{"formula": "Ba3La6CoCu2", "sg": "P-31m, trigonal", "case": "P-31m atomic arrangement with 33% mixed pairs", "xc": "r2SCAN+rVV10", "density of states within about 0.4 eV of the Fermi level [states/eV per atom]": 1.438, "energy relative to the P-31m order with 67% unlike pairs [meV/atom]": 10.31}
{"formula": "GaInPAs", "sg": "Ima2", "xc": "r²SCAN", "energy relative to the Pmm2 order [meV/atom]": 6.701}
{"formula": "AuTePSe", "sg": "R3m", "xc": "PET-MAD-S 1.6 (machine-learned potential)", "volume [Å³ per atom]": 26.7}
{"formula": "D022 NbPd3", "sg": "I4/mmm", "case": "-2.4% biaxial strain in the (001) plane", "xc": "SCAN", "remark": "doubtful: the average over energy may be far from the value at the Fermi level itself, and can even change the other way", "density of states within about 0.2 eV of the Fermi level [states/eV per atom]": 0.440}
{"formula": "RuCuC5N6O", "sg": "I4mm, tetragonal", "xc": "r²SCAN", "onset of strong absorption (10 per μm) [eV]": 3.280, "reflectance at 589 nm [%]": 9.645, "refractive index at 589 nm": 1.901, "extinction coefficient at 589 nm": 0.013, "refractive index at 193 nm": 2.350, "extinction coefficient at 193 nm": 0.700}
{"formula": "L10 NiFe", "sg": "P4/mmm", "case": "+2.25% shear strain between [001] and [110]", "xc": "DFT-LDA", "calculated band gap [eV]": 0.00}
{"formula": "Sc3Pb7", "sg": "Cmmm", "xc": "r²SCAN", "bulk modulus [GPa]": 57}
{"formula": "PtLi7", "sg": "Fm-3m", "case": "+2% biaxial strain in the (001) plane", "xc": "r²SCAN", "calculated band gap [eV]": 0.00}
{"formula": "Ag2ZnSiSTe3", "sg": "Cm, monoclinic", "xc": "PET-MAD-S 1.6 (machine-learned potential)", "lowest optical phonon at the zone centre (negative if imaginary) [cm⁻¹]": 41.06}
{"formula": "ZrNbIr10", "sg": "C2/m, monoclinic", "xc": "HSE", "formation energy [eV per atom]": -0.50}
{"formula": "C4Br4S3", "sg": "P-1, triclinic", "case": "+0.75% (010) biaxial strain", "xc": "rVV10", "energy relative to the unstrained cell [meV/atom]": 0.160, "mean in-plane stress, positive in tension [GPa]": 0.153}
{"formula": "Zr6FeGa5", "sg": "Immm", "xc": "GGA-PBEsol", "bulk modulus [GPa]": 116}
{"formula": "CdAl7", "sg": "Fm-3m, cubic", "xc": "HSE", "volume [Å³ per atom]": 17.2}
{"formula": "ordered MoPtSe2.5Te1.5", "sg": "P3m1, trigonal", "xc": "rMS-RPBEl", "density of states within about 0.4 eV of the Fermi level [states/eV per atom]": 0.532}
{"formula": "LaYLiAl", "sg": "P4mm", "xc": "PET-OMat-S (machine-learned potential)", "bulk modulus [GPa]": 38}
{"formula": "LuBiC3N6", "sg": "R3, rhombohedral", "case": "+2% (0001) biaxial strain", "xc": "HLE16", "electron effective mass [electron masses]": 1.30}
{"formula": "ordered Ta0.8Nb0.2Se2", "sg": "Cm, monoclinic", "xc": "r2SCAN+D3(BJ)", "density of states within about 0.4 eV of the Fermi level [states/eV per atom]": 0.572}
{"formula": "C3H9ClSi", "sg": "P21/m", "case": "+1% biaxial strain in the (100) plane", "xc": "rVV10", "remark": "doubtful", "hole mass (harmonic mean over directions) [m_e]": 1.962}
{"formula": "Mn2CoInN", "sg": "P4/mmm, tetragonal", "case": "+2% (001) biaxial strain", "xc": "HSE", "calculated band gap [eV]": 0.00}
{"formula": "Y2Ni3ZnGe4", "sg": "P-4m2", "case": "at 12 GPa", "xc": "HSE", "density of states within about 0.2 eV of the Fermi level [states/eV per atom]": 0.244}
{"formula": "K2ScInO4", "sg": "P-6m2, hexagonal", "xc": "GGA-PBEsol", "volume [Å³ per atom]": 14.0}
{"formula": "MgRu4Ga3", "sg": "R-3m, rhombohedral", "case": "lattice parameters set to MgCo4Ga3 values", "xc": "r²SCAN", "mean distance to the nearest neighbour [Å]": 2.453, "mean distance from the Ru site to its first shell of neighbours [Å]": 2.580}
{"formula": "CoRu3Ni3", "sg": "Imm2", "xc": "HSE", "remark": "doubtful: it includes the strain energy of another functional's geometry", "formation energy [eV per atom]": 0.15}
{"formula": "InGaAs2", "sg": "Fd-3m", "xc": "HSE", "density of states within about 0.4 eV of the Fermi level [states/eV per atom]": 0.442}